Formula, System, Functional, Remark, Result
the gas-phase oxidative addition Cu(hfac) + SiH2Cl2 → CuH(SiHCl2)(hfac), hfac: hexafluoroacetylacetonate, ωB97X-D3(BJ), "a species has a lower, rearranged form; a species is a high-lying triplet, not what would really form", d(Si–H) of the broken bond in the product 4.57 Å; product Mayer bond order for the broken silicon–hydrogen bond 0.00; Cu–Si internuclear separation for the product's new bond 3.51 Å; Mayer bond order of the new Cu-Si bond in the product 0.00; Cu–H internuclear separation for the product's new bond 1.51 Å; Mayer bond order of the new Cu-H bond in the product 0.91
alpha-gallium(III) nitride, "Si(Ga)-F(i) associate, charge 0, Cs symmetry, local vibrational mode: the 7th highest of 10 found about its light atoms, shared by the defect's F and Si, in a phonon gap", r2SCAN, "its lab check passed, but had no case like this; further local modes may be missing", harmonic wavenumber ν̃ 421 1/cm; harmonic frequency with the defect's ²⁸Si replaced by ³⁰Si 418 1/cm; ν̃_harm (¹⁴N → ¹⁵N at an N 1.84 Å from the defect Si) 419 1/cm
amorphous oxide with a metal composition of In:Ga:Zn = 4:1:1, "O atom (bonded to 4 In; 2.68 Å from the defect) at interstitial H (charge -1; as H on metal; nearest metals In at 1.9 Å, In at 2.0 Å, In at 2.7 Å, In at 2.9 Å and In at 3.5 Å)", r2SCAN, such values missed their lab check; a learned potential made the glass; usually not the lowest form at this charge, C_Q(¹⁷O) -2.78 MHz; asymmetry η_Q of the quadrupole coupling tensor 0.68
clean RuAl(110), "ordered monolayer of the alcohol C10H5F17O (R-OH → RO* + ½ H2, R = 1H,1H,2H,2H-perfluorodecyl), surface density 2.28 molecules per nm², 2 in each cell", r2SCAN+rVV10 on rev-vdW-DF2 geometries, this kind of calculation missed its lab check; r2SCAN+rVV10's magnetism here may be an artefact; such changes were mostly too negative, work function shift ΔΦ on coating -0.83 eV